DFT results

| Crystal | Symmetry | Case | Method | Result |
|---|---|---|---|---|
| Sr3Te2Se | No. 164 | (10-10) slab, terminated by Sr (out of SrTe) over Te (out of SrTe) and SrSe | r2SCAN+rVV10 | perpendicular relaxation of the outermost strontium atoms away from the slab's central plane -0.63 angstrom |
| FeTaP | No. 62 | (210) slab, terminated by P over Ta | r²SCAN | perpendicular relaxation of the outermost phosphorus atoms away from the slab's central plane 0.02 angstrom |